DFT-LDA predicts that wurtzite GaN with Gd on 16.7% of the cation sites ((0001) film at +2% biaxial strain, one quasi-random Ga40Gd8N48 cell, single domain) (remark: not checked against measurements) has an elastic modulus C11 of 265 GPa, an elastic modulus C12 of 114 GPa, an elastic modulus C13 of 106 GPa, an elastic modulus C33 of 263 GPa and an elastic modulus C44 of 80 GPa.
HSE06 on r2SCAN geometries gives an O atom (bonded to 1 In and 2 Ga; 2.88 Å from the defect) at interstitial H (charge -1; as H on metal; nearest metals Ga at 1.5 Å, In at 3.0 Å, In at 3.0 Å, Ga at 3.1 Å and Ga at 3.2 Å) in amorphous In-Ga oxide (In:Ga = 1:2) (remark: such values missed their lab check; a learned potential made the glass; usually not the lowest form at this charge) a nuclear quadrupole coupling constant C_Q of ¹⁷O of 4.94 MHz.
r²SCAN predicts that wurtzite GaN with 50% Sc on the cation sublattice, the Sc atoms occupying only every other basal plane (variable-cell relaxation to zero stress, Ga24Sc24N48 supercell, single-domain state) (remark: not checked against measurements) has a piezoelectric coefficient e33 of 1.52 C m⁻², a piezoelectric coefficient e31 of -0.37 C m⁻², a piezoelectric coefficient e15 of -0.28 C m⁻² and a clamped-film piezoelectric coefficient e31,f of -1.24 C m⁻².
HISS gives an O substitutional on N (O(N)) in β-Si3N4 (N sublattice position coordinated by 3 Si atoms, mean separation 1.73 Å, total spin magnetization 1 μB (charge state 0), 0 μB (charge state -1)) (remark: one charge is never the lowest (negative U); this method missed its lab check) an ε(−/0) − Ev of 4.44 eV and an Ec − ε(−/0) of 2.19 eV.
HSE06 on r2SCAN geometries predicts that an O atom (bonded to 3 In and 1 Ga; 3.85 Å from the defect) at an O vacancy holding one H (charge -1; as H on metal; the missing O was bonded to 1 In, 1 Ga and 2 Zn; nearest metals Zn at 1.8 Å, In at 2.0 Å, Ga at 2.2 Å, Zn at 2.3 Å and In at 3.4 Å) in a-InGaZnO4 obtained at a quenching rate of 270 K ps⁻¹ (remark: such values missed their lab check; a learned potential made the glass; it may ionize in a larger cell; metals trap two of the electrons, and in HSE06 such forms are almost never as stable as charge +1; includes a lasting rearrangement of the glass; the sign means little, as η is near 1) has a nuclear quadrupole coupling constant C_Q of ¹⁷O of 2.87 MHz.
HSE predicts that interstitial B in diamond cubic Si [Fd-3m] (net spin 1 μB at charge 0 and 0 μB at charge -1) (remark: one charge is never the lowest (negative U)) has an ε(−/0) − Ev of 0.79 eV and an Ec − ε(−/0) of 0.35 eV. Experimentally, Si (Fd-3m) has a defect level below the conduction band of 0.45 eV (single crystal, for B, acceptor (-/0), interstitial B, electron-irradiated, DLTS) and a defect level below the conduction band of 0.45 eV (for B, interstitial, acceptor, (0/-), negative U).
scalar-relativistic ωB97M-V predicts that an isolated pair of neutral Ca and Pd atoms (lowest electronic state found, spin-unrestricted) (remark: unlike r2SCAN's) has a twice the total spin projection (2S_z) at 0.4 Å of 2 and a twice the total spin projection (2S_z) at 0.45 Å of 2.
GGA-PBEsol gives a substitutional Mg dopant (Mg(Co)) in fcc Co (remark: the same calculation in RPBE missed its lab check) a relaxation volume of 4.7 Å3, a dE_f/dε for biaxial strain in the (111) plane, tension positive of -102 meV/% and a slope of defect formation energy vs. axial tensile strain, uniaxial stress in the [100] direction of -19 meV/%.
rev-vdW-DF2 predicts that O on B's site beside Cl on N's site in free-standing monolayer h-BN (remark: the same atoms are lower as another defect; depends on the cell's size; a lower bound, as the guest's own compounds aren't counted; not checked against measurements) has a neutral-defect formation energy (boron-rich, O from gaseous O2, Cl from gaseous Cl2) of 4.37 eV and a neutral-defect formation energy (nitrogen-rich, O from gaseous O2, Cl from gaseous Cl2) of 4.37 eV.
HSE06-D3(BJ)//r2SCAN+rVV10 gives the reaction O-H* + SiMe3(NHSiMe3) → O-SiMe3* + SiMe3(NH2) (SiMe3(NHSiMe3) = hexamethyldisilazane) on methylated amorphous SiO2 (a model of SiOCH), with 2.8 Si-CH3 and 1.4 OH per nm² (1.45 nm² cell) (remark: r2SCAN+rVV10 missed its lab check on barriers; one patch of a glass that a learned potential made; the slab may have a lower form) an ETS − EIS, with the adsorbed state as initial state (IS) of 0.84 eV and a transition-state energy referenced to the reactants at infinite separation of -0.29 eV.
r2SCAN + Boltzmann transport with a constant relaxation time gives NbHg3F6 [#162] (structure optimized with r2SCAN) (remark: this method missed its lab check on Hall coefficients for a constant mean free path; without dispersion, so weakly bound layers or chains may lie too far apart; the mean Hall coefficient's sign depends on the scattering that is assumed; may not be converged; so anisotropic that a polycrystal's value can lie far from the mean; numerically unsure, as it hardly conducts in one direction) a normal Hall coefficient at 295 K (low field along a, negative for n-type conduction) of 1.26 ×10⁻¹⁰ m³/C, an initial slope dρ_H/dB of the ordinary Hall resistivity at 295 K for B ∥ c (negative if electron-like) of -2.13 ×10⁻¹⁰ m³/C and an orientationally averaged weak-field ordinary Hall coefficient at 295 K of 0.132 ×10⁻¹⁰ m³/C.
rev-vdW-DF2 predicts that Ti(N(CH3)2) adsorbed on Al-terminated γ-TiAl(110) has a shortest titanium-titanium bond from adsorbate to surface of 2.49 Å, a shortest adsorbate-to-substrate Ti–Al bond distance of 2.70 Å, a shortest adsorbate-to-substrate N–Al bond distance of 2.02 Å, a d_Ti–N of the adsorbed species of 2.09 Å, a d_C–N of the adsorbed species of 1.47 Å and a d_Ti–C of the adsorbed species of 2.60 Å.
transition-state theory on r2SCAN+rVV10 gives the reaction O-H* + InMe3 → O-InMe2* + CH4 (first ligand exchange) on hydroxylated α-Al2O3(0001) with 15.3 bridging OH/nm² (1.37 nm² surface cell) (remark: this method missed its lab check on barriers) a lg(r/s⁻¹) per free surface site, gas → TS, 1 Torr, 200 °C of 2.5, a lg(r/s⁻¹) per free surface site, gas → TS, 1 Torr, 300 °C of 1.9, a lg(r/s⁻¹) per free surface site, gas → TS, 1 Torr, 400 °C of 1.5, a log10 of the rate coefficient in s⁻¹ for crossing the barrier out of the adsorbed state at 100 °C of 0.9, a log10 of the rate coefficient in s⁻¹ for crossing the barrier out of the adsorbed state at 200 °C of 3.4 and a log10 of the rate coefficient in s⁻¹ for crossing the barrier out of the adsorbed state at 300 °C of 5.1.
ωB97X-D3(BJ) gives gaseous PdCl2 (name: palladium dichloride) a Pd Hirshfeld charge of 0.69 e, a Hirshfeld charge per Cl atom of -0.35 e, a Hirshfeld spin density on Pd of 1.41 and a Hirshfeld spin density on each chlorine atom of 0.29.
r2SCAN+rVV10 gives the etch step Cl2(g) → Cl (held as an anion, near the surface but with no covalent bond to it) + Cl (on the site's own Ge and its neighbour Ge), with the surface's Ge-Ge parted (the first reaction of Cl2 near the Ge-Ge back bond of (*Ge)2(*GeCl)GeCl) on Ge(100)-(2×1):Cl with one Cl on each dimer atom (1.28 nm² surface cell) (remark: this method missed its lab check on barriers; another bond may react more easily; the saddle covers only part of the step) a forward activation barrier starting from the adsorbed reactant of 0.41 eV, an energy of the TS referenced to the separated reactants of 0.22 eV, an activation energy of the reverse reaction of 0.42 eV and an overall energy barrier (largest energy rise from any state to any later state) of 0.41 eV.
r2SCAN on r2SCAN+rVV10 geometries gives a C atom (bonded to O, and to Ir of the surface) of intact adsorbed CO on Ir(111), with a quarter layer of O in fcc hollows (2×2) (coverage 0.98 per nm²) a Bader charge on C in the ground state of 1.04 e, a final-state Bader charge of C, including the core-hole charge of 0.33 e and a change in adsorbate Bader electron population from the ground state to the core-hole state (overestimates electron transfer) of 1.07.
r2SCAN+rVV10 predicts that Bi ad-cluster of 4 atoms on Ru(0001) (minimum-energy piled-up or vertical arrangement) has a minimum Bi–Bi distance within the cluster of 3.09 Å, a shortest distance to a surface Ru atom of 2.65 Å, a sum of the Bader charges of the cluster atoms of 0.63 e, a cluster net spin magnetic moment from Hirshfeld analysis of 0.6 μB and a cluster/support interaction energy with the isolated cluster kept at its adsorbed geometry (positive for attraction) of 7.17 eV.
HSE predicts that H_i point defect near the interface of a-Al2O3 on a-InGaZn4O7 (1.5 Å inside a-Al2O3 from interface 2, coordinated by 1 O (q = +1) or 2 Al (q = -1)) (remark: one site in one model; this method missed its lab check) has an isotropic HFCC (1H) of the atom with the largest spin population, charge state 0 of 796.9 MHz.
detailed balance with unit sticking on RPBE//rev-vdW-DF2 predicts that WOF adsorbed on Si-terminated tetragonal WSi2(112) (remark: the same calculation in rev-vdW-DF2 missed its lab check on binding energies) has a log10 of the desorption rate constant in s⁻¹ at 200 °C of -32.9, a log10 of the desorption rate constant in s⁻¹ at 300 °C of -24.0 and a log10 of the desorption rate constant in s⁻¹ at 400 °C of -17.7.
ωB97X-D3(BJ) predicts that gaseous OsO4⁺ (doublet, cation of: osmium tetroxide) has a shortest center-to-ligand Os-O distance of 1.659 Å, a longest Os(center)–O(ligand) distance of 1.805 Å, an O-Os-O bond angle (min.) of 101 degrees and a maximum O-Os-O angle of 111 degrees.
GGA-PBEsol predicts that F-doped anatase TiO2 with 4 F substituting for O and 1 titanium vacancy per 16 formula units (most stable of the configurations tested, unstressed, C2 space group, axes in the ideal anatase setting with a ≤ b) (remark: the same calculation in r2SCAN+rVV10 missed its lab check) has an ω_soft (E ∥ a) of 247 1/cm, a wavenumber of the soft transverse optical phonon polarised along b of 247 1/cm, a soft TO mode frequency for E ∥ c of 319 1/cm, a relative contribution of the soft mode to the lattice dielectric constant along a of 0.15, a fractional soft-mode contribution to ε_ion along b of 0.15 and a fraction of the c-axis ionic permittivity due to the soft mode of 0.36.
rev-vdW-DF2 predicts that an ordered monolayer of the phosphonic acid C11H25O4P (R-PO(OH)2 → RPO3H* + H*, R = 11-hydroxyundecyl, H* on a surface anion) on bare monoclinic HfO2(001) (remark: not checked against measurements; a small difference, which magnifies errors; at one density or more, includes a rearrangement of the surface; at one density or more, protons moved, so the layer isn't quite the equation's product) has an incremental reaction energy per added molecule (2.53 → 3.79 nm⁻², negative if exothermic) of -3.9 eV.
r2SCAN+rVV10 predicts that (dimethylamino)trimethylsilane adsorbed on clean (100)-oriented TiN surface (1.16 nm² supercell) has an adsorption-induced change in cell dipole moment, positive with the positive end outward of 0.44 e Å, a work-function shift on adsorption of -0.70 eV, a ZPE correction to E_ads of 0.06 eV and an entropy of adsorption in the harmonic approximation at 250 °C and 1 bar of -215 J/(mol K).
optB88-vdW//rev-vdW-DF2 predicts that AlH(CH3) adsorbed on the Al/Rh-terminated RhAl(110) surface (remark: the same calculation in rev-vdW-DF2 missed its lab check; a bond is so stretched that an adsorbate may be little more than its pieces) has a formation energy relative to Al(s) and CH4(g) of -1.40 eV.